| Crystal | Symmetry | Theory | Mass density [g/cm³] | Energy relative to competing phases [meV per atom] | Cohesive energy of the solid [eV/atom] |
|---|---|---|---|---|---|
| tetragonal MoO₆Sr₂Ta | I4/m, no. 87 | DFT (r2SCAN) | 6.99 | 9 | 6.40 |